{"formula": "In2O3 (Ia-3) with Pb on 6.25% of the In sites (1.9×10²¹ cm⁻³)", "case": "periodic array of neutral dopants, site beside 6 O, at the undoped r2SCAN lattice, a competing form, moved to the site beside 6 O, site symmetry -3", "xc": "r2SCAN", "remark": "not checked against measurements", "energy relative to the preferred form with site symmetry 2 [eV]": 0.03, "average Pb nearest-neighbor distance [Å]": 2.266, "magnitude of the Pb off-centring from the lattice site [Å]": 0.00}